DFT results

CuScSe₂ [P3m1, no. 156] (temperature: 600, bands: hse06, doping: 21) was studied in Boltzmann transport at a constant relaxation time (r2SCAN's bands fitted to HSE06's, with spin-orbit coupling), where its Seebeck coefficient at 600 K and a hole concentration of 10²¹ cm⁻³ in the constant relaxation time approximation equals 74 uV/K, its conductivity mass for p-type doping of 10²¹ cm⁻³ at 600 K equals 0.70 m0, its p-type Fermi surface complexity factor Nv*K* (10²¹ cm⁻³, 600 K) equals 2.5, its maximum p-type power factor at 600 K (τ = 10 fs) equals 21.1 μW/(cm K²), its best-axis power factor S²σ at optimal hole doping at 600 K for a relaxation time of 10 fs equals 26.8 μW/(cm K²) and its p-type power factor anisotropy at 600 K (best-axis peak over worst-axis value at the same doping) equals 1.5.
delafossite AgAlO₂ [R3̄m, no. 166] (temperature: 600, bands: hse06, doping: 21) was studied in Boltzmann transport at a constant relaxation time (r2SCAN's bands fitted to HSE06's, with spin-orbit coupling), where its Seebeck coefficient at 600 K and a hole concentration of 10²¹ cm⁻³ in the constant relaxation time approximation equals 223 uV/K, its conductivity mass for p-type doping of 10²¹ cm⁻³ at 600 K equals 1.39 m0, its p-type Fermi surface complexity factor Nv*K* (10²¹ cm⁻³, 600 K) equals 8.6, its maximum p-type power factor at 600 K (τ = 10 fs) equals 100.9 μW/(cm K²), its best-axis power factor S²σ at optimal hole doping at 600 K for a relaxation time of 10 fs equals 113.1 μW/(cm K²) and its p-type power factor anisotropy at 600 K (best-axis peak over worst-axis value at the same doping) equals 1.5.